formula, system, theory, Si-H WBO (bond to leaving group), q_IAO(central Si) [e], intrinsic atomic orbital (IAO) charge of the departing hydrogen [e], Wiberg bond index (WBI) for the new Si-O bond
the intermediate in the aqueous oxidation of the Si-H bond of Si(GeH3)2(SiH3)-H (a cluster model of SiGe) by H2O2, "3 further explicit waters, etchant at 1 mol/L, multistep oxidation; at this point: adduct", ωB97M-V/SMD//B3LYP-D4, 0.90, 0.38, -0.15, 0.33